Compound, System, Functional, Remark, Result
Σ11 (441)/(-2-25)[1-10] asymmetric tilt grain boundary in CsCl-type IrAl, -, PBEsol + Landauer transport, the same calculation in r2SCAN missed its lab check on pure metals' clean boundaries; may not be converged, resistance-area product 10.8 fΩ m²; average probability that an electron coming from the (441) grain is reflected 77.7 %; average probability that an electron coming from the (-2-25) grain is reflected 78.1 %; Landauer conductance per unit area 0.07222 ×10¹⁵ S/m²
(20-25)[1-210] symmetric tilt grain boundary of hcp Re, -, LAK + Landauer transport, the same calculation in r2SCAN missed its lab check; a lower structure may exist, resistance-area product 0.997 fΩ m²; mean electron reflectivity 56.2 %; Landauer conductance per unit area 0.5642 ×10¹⁵ S/m²
Σ29 (520)[001] symmetric tilt grain boundary in CsCl-type RhAl, -, r2SCAN + Landauer transport, this method missed its lab check on pure metals' clean boundaries; may not be converged, resistance-area product 4.21 fΩ m²; mean electron reflectivity 65.2 %; Landauer conductance per unit area 0.1551 ×10¹⁵ S/m²
bcc Mo(110) / 29 O atoms per nm² / hcp Ru(0001) junction, "bottom-up sequence, lattice matching 14:15 (surface cells), largest strain 1.4%, in-plane rotation of close-packed rows 11° per successive crystal", PBEsol + Landauer transport, the same calculation in r2SCAN missed its lab check on sharp joins of pure metals; an idealized interface; its magnetic state is unsure; a lower structure may exist, resistance-area product 7.44 fΩ m²; mean probability of electron backscattering into the lower Mo for incidence from that side 89.9 %; average reflection probability R for electrons incident from the upper Ru side 92.6 %; Landauer conductance per unit area 0.1227 ×10¹⁵ S/m²
asymmetric 52.2° grain boundary (3 -4 0)/(2 -11 10) (Σ75) in bcc W, -, PBEsol + spin-orbit coupling + Landauer transport, the same calculation in r2SCAN missed its lab check, resistance-area product 1.70 fΩ m²; average probability that an electron coming from the (3 -4 0) grain is reflected 56.6 %; average probability that an electron coming from the (2 -11 10) grain is reflected 56.3 %; Landauer conductance per unit area 0.3313 ×10¹⁵ S/m²
Σ27 (552)[1-10] symmetric tilt grain boundary in fcc Ir, -, r2SCAN + Landauer transport, this method missed its lab check, resistance-area product 0.645 fΩ m²; mean electron reflectivity 56.1 %; Landauer conductance per unit area 0.8686 ×10¹⁵ S/m²
Σ39 (752)[-111] symmetric tilt grain boundary in bcc Ta, -, r2SCAN + Landauer transport, this method missed its lab check, resistance-area product 0.747 fΩ m²; mean electron reflectivity 56.2 %; Landauer conductance per unit area 0.7533 ×10¹⁵ S/m²
fcc-Al Σ9 ATGB with boundary planes (11 11 -1) and (-1-11) and rotation axis [1-10], -, LAK + Landauer transport, the same calculation in r2SCAN missed its lab check, resistance-area product 0.444 fΩ m²; average probability that an electron coming from the (11 11 -1) grain is reflected 36.9 %; average probability that an electron coming from the (-1-11) grain is reflected 38.3 %; Landauer conductance per unit area 0.8464 ×10¹⁵ S/m²
"MoSi2(110)/Cl/MoSi2(110) contact (C11b leads, 7.1 Cl atoms/nm²)", "stack order bottom → top, close-packed rows ∥", LAK + Landauer transport, "the same calculation in r2SCAN missed its lab check on sharp joins of pure metals; an idealized interface; sensitive to the cell, as the crystal has few channels", resistance-area product 32.5 fΩ m²; mean electron reflectivity 77.2 %; Landauer conductance per unit area 0.02375 ×10¹⁵ S/m²
CsCl-type RuAl(110) / one sheet of h-BN / CsCl-type RuAl(110) junction, "layers from the bottom up, 5:12:5 surface unit cells, at most 1.4% strain, close-packed rows turned 5° then 5° layer by layer, zigzag rows for the sheet", PBEsol + Landauer transport, the same calculation in r2SCAN missed its lab check on sharp joins of pure metals; an idealized interface; a layer is distorted or partly rebuilt; its magnetic state is unsure, resistance-area product 5.11 fΩ m²; mean electron reflectivity 87.5 %; Landauer conductance per unit area 0.1711 ×10¹⁵ S/m²
the Σ49 (853)[-111] symmetric tilt grain boundary in fcc Rh, -, PBEsol + Landauer transport, the same calculation in r2SCAN missed its lab check, resistance-area product 0.476 fΩ m²; mean electron reflectivity 52.2 %; Landauer conductance per unit area 1.097 ×10¹⁵ S/m²
Σ5 (001) twist grain boundary in bcc Mo, -, PBEsol + Landauer transport, the same calculation in r2SCAN missed its lab check, resistance-area product 1.07 fΩ m²; mean electron reflectivity 57.7 %; Landauer conductance per unit area 0.5391 ×10¹⁵ S/m²
Σ3 (55-7)/(-1-13)[1-10] asymmetric tilt grain boundary in rock-salt TiN, -, r2SCAN + Landauer transport, this method missed its lab check on pure metals' clean boundaries; may not be converged, resistance-area product 1.31 fΩ m²; average probability that an electron coming from the (55-7) grain is reflected 63.5 %; average probability that an electron coming from the (-1-13) grain is reflected 61.4 %; Landauer conductance per unit area 0.4782 ×10¹⁵ S/m²
the L12 Al3Sc(111) / C11b MoSi2(110) junction, "listed from the bottom up, matched at 4:7 surface cells, strained by up to 1.8%, each crystal's close-packed rows turned from the last one's by 10°", PBEsol + Landauer transport, "the same calculation in r2SCAN missed its lab check on sharp joins of pure metals; an idealized interface; sensitive to the cell, as the crystal has few channels", resistance-area product 8.65 fΩ m²; average electron reflection probability R from the lower Al3Sc side 86.5 %; ⟨R⟩ from the top MoSi2 side 40.3 %; Landauer conductance per unit area 0.07330 ×10¹⁵ S/m²
the (11-23) twin boundary in WC-type WC, -, r2SCAN + Landauer transport, this method missed its lab check on pure metals' clean boundaries, resistance-area product 10.7 fΩ m²; mean electron reflectivity 73.5 %; Landauer conductance per unit area 0.06902 ×10¹⁵ S/m²
the fcc Rh(111) / fcc Ir(111) junction, "listed from the bottom up, strained by up to 0.6%, close-packed rows parallel", r2SCAN + Landauer transport, this method missed its lab check; an idealized interface; it has moments that may be an artifact, resistance-area product 0.0653 fΩ m²; mean probability of electron backscattering into the lower Rh for incidence from that side 17.8 %; average reflection probability R for electrons incident from the upper Ir side 5.79 %; Landauer conductance per unit area 1.803 ×10¹⁵ S/m²
Σ35 (513)[11-2] symmetric tilt grain boundary in CsCl-type RuAl, -, PBEsol + Landauer transport, the same calculation in r2SCAN missed its lab check on pure metals' clean boundaries, resistance-area product 1.12 fΩ m²; mean electron reflectivity 60.4 %; Landauer conductance per unit area 0.5371 ×10¹⁵ S/m²
the hcp Ru(0001) / 3 atomic planes of Ta-terminated rock-salt TaN(111) / CsCl-type NiAl(110) junction, "listed from the bottom up, matched at 21:16:11 surface cells, strained by up to 2.9%, each crystal's close-packed rows turned from the last one's by 11° then 11°", r2SCAN + Landauer transport, this method missed its lab check on sharp joins of pure metals; an idealized interface, resistance-area product 1.48 fΩ m²; mean probability of electron backscattering into the lower Ru for incidence from that side 74.1 %; ⟨R⟩ from the top NiAl side 56.7 %; Landauer conductance per unit area 0.4417 ×10¹⁵ S/m²
Σ19 (116)[1-10] symmetric tilt grain boundary in bcc V, -, PBEsol + Landauer transport, the same calculation in r2SCAN missed its lab check; its magnetic state is unsure, resistance-area product 0.573 fΩ m²; mean electron reflectivity 56.0 %; Landauer conductance per unit area 0.9772 ×10¹⁵ S/m²
asymmetric 48.9° grain boundary (1 -4 0)/(-10 -2 7) (Σ51) in fluorite CoSi2, -, LAK + Landauer transport, the same calculation in r2SCAN missed its lab check on pure metals' clean boundaries; a form of nearly equal energy has another resistance, resistance-area product 3.11 fΩ m²; average probability that an electron coming from the (1 -4 0) grain is reflected 70.9 %; average probability that an electron coming from the (-10 -2 7) grain is reflected 71.4 %; Landauer conductance per unit area 0.2285 ×10¹⁵ S/m²
symmetrical Σ = 9 [1-10] (114) tilt boundary in f.c.c. Cu, -, PBEsol + Landauer transport, the same calculation in r2SCAN missed its lab check; a lower structure may exist, resistance-area product 0.118 fΩ m²; mean electron reflectivity 11.8 %; Landauer conductance per unit area 1.001 ×10¹⁵ S/m²
fcc-Rh(111)/CsCl-structured RhAl(110) heterointerface, "stack given from the bottom up, 10/5 in-plane cell matching, maximum strain 2.4%, parallel close-packed rows", PBEsol + Landauer transport, the same calculation in r2SCAN missed its lab check on sharp joins of pure metals; an idealized interface, resistance-area product 2.25 fΩ m²; mean probability of electron backscattering into the lower Rh for incidence from that side 87.6 %; ⟨R⟩ from the top RhAl side 34.7 %; Landauer conductance per unit area 0.2719 ×10¹⁵ S/m²
asymmetric 73° grain boundary (-1 0 4)/(2 0 1) in D022 Al3Ti, -, r2SCAN + Landauer transport, this method missed its lab check on pure metals' clean boundaries; a form of nearly equal energy has another resistance, resistance-area product 2.13 fΩ m²; average probability that an electron coming from the (-1 0 4) grain is reflected 51.6 %; average probability that an electron coming from the (2 0 1) grain is reflected 54.7 %; Landauer conductance per unit area 0.2496 ×10¹⁵ S/m²
asymmetric 29° grain boundary (3 -1 0)/(-1 1 0) in δ-Ni2Si, -, LAK + Landauer transport, the same calculation in r2SCAN missed its lab check on pure metals' clean boundaries; may depend on the cell's size; a form of nearly equal energy has another resistance; may not be converged, resistance-area product 2.35 fΩ m²; average probability that an electron coming from the (3 -1 0) grain is reflected 59.9 %; average probability that an electron coming from the (-1 1 0) grain is reflected 61.5 %; Landauer conductance per unit area 0.2585 ×10¹⁵ S/m²